Simulation summary

Task: estimate the r²SCAN result for Al1 Cu1 S4 Sn1 (I-4, No. 82).
Answer: formation energy per atom -0.73 eV per atom

Task: estimate the r²SCAN result for As1 Sc5 Se4 (Immm, No. 71).
Answer: formation energy per atom -1.79 eV per atom

Task: estimate the r²SCAN result for Ni2GaAl (P-6m2).
Answer: formation energy per atom -0.46 eV per atom

Task: estimate the r²SCAN result for Cr2 O6 Rh1 (P4₂/mnm, No. 136).
Answer: formation energy per atom -1.78 eV per atom